First-principles data

HSE06 on r²SCAN geometries gives O on C's site at the C core of the basal 90° Shockley partial in SiC (carborundum) in No. 186 (4H polytype, Burgers vector 1/3⟨1-100⟩, line along ⟨11-20⟩, glide plane (0001), core structure: glide set, with the single-period reconstruction, one defect per 12.3 Å of line) (remark: the same calculation in r2SCAN missed its lab check in Si; the clean core has a lower form, which was corrected for) an E<sub>b</sub> to the dislocation (E<sub>b</sub> > 0 attractive), E<sub>F</sub> at midgap, q<sub>core</sub> = 0, q<sub>bulk</sub> = +2 of 2.99 eV and a binding energy to the dislocation in charge state 0 (positive = attractive) of 4.30 eV. DFT-r2SCAN predicts that Cu on In's site at the In core of the Lomer edge dislocation in InP (indium(III) phosphide) in No. 216 (Burgers vector 1/2⟨110⟩, line along ⟨110⟩, glide plane (001), core structure: 5/7 ring, one defect per 16.7 Å of line) (remark: this method missed its lab check in Si; may be much too strong, as the cell's other dislocations add to the shear; includes the potential of a charged line, which depends on the cell; the crystal between the cell's cores is strongly sheared) has an E<sub>b</sub> to the dislocation (E<sub>b</sub> > 0 attractive), E<sub>F</sub> − E<sub>VBM</sub> = 0.37 eV of 1.17 eV and an E<sub>b</sub> to the dislocation (E<sub>b</sub> > 0 attractive), E<sub>F</sub> − E<sub>VBM</sub> = 0.61 eV of 0.61 eV. DFT-r2SCAN predicts that interstitial C at the 90° Shockley partial in Ge (germanium) in No. 227 (Burgers vector 1/6⟨112⟩, line along ⟨110⟩, glide plane (111), core structure: glide set, with the double-period reconstruction, one defect per 16.1 Å of line) (remark: this method missed its lab check in Si; the core shifts or is rebuilt, so it depends on the defects' spacing) has an E<sub>b</sub> to the dislocation (E<sub>b</sub> > 0 attractive), E<sub>F</sub> − E<sub>VBM</sub> = 0.02 eV of 1.90 eV and an E<sub>b</sub> to the dislocation (E<sub>b</sub> > 0 attractive), E<sub>F</sub> − E<sub>VBM</sub> = 0.24 eV of 2.05 eV. DFT-r2SCAN gives Zr on Si's site at the 90° Shockley partial in Si (elemental silicon) in No. 227 (Burgers vector 1/6⟨112⟩, line along ⟨110⟩, glide plane (111), core structure: glide set, with the single-period reconstruction, one defect per 15.4 Å of line) (remark: this method missed its lab check) a binding energy to the dislocation in charge state 0 (positive = attractive) of 1.99 eV. HSE06 on r²SCAN geometries gives Be on Ga's site at the As core of the Frank partial of vacancy type in GaAs in F-43m (Burgers vector 1/3⟨111⟩, line along ⟨110⟩, fault plane (111), lowest core structure found, one defect per 16.0 Å of line) (remark: the same calculation in r2SCAN missed its lab check in Si; includes the potential of a charged line, which depends on the cell) an E<sub>b</sub> to the dislocation (E<sub>b</sub> > 0 attractive), E<sub>F</sub> − E<sub>VBM</sub> = 0.26 eV of 0.76 eV and an E<sub>b</sub> to the dislocation (E<sub>b</sub> > 0 attractive), E<sub>F</sub> − E<sub>VBM</sub> = 1.22 eV of 0.05 eV.